Simulation summary

At the EV93 level, tetragonal MgAg2SiTe4 in I-42m shows a computed band gap of 0.96 eV.

At the hybrid DFT (HSE06) level, Cs2KMoBrF5 in I4mm (+3% biaxial strain in the (001) plane) shows a computed band gap of 3.63 eV.

At the hybrid DFT (HSE06) level, rhombohedral ordered In0.2Al0.8P0.8Sb0.2 in R3m ([11-20] axis strained by +3%, remaining dimensions unchanged) shows a computed band gap of 0.87 eV.

At the DD-RSH-CAM level, rhombohedral Ga2LuAlS6 (gallium lutetium aluminum sulfide) in R3 shows a computed band gap of 2.30 eV.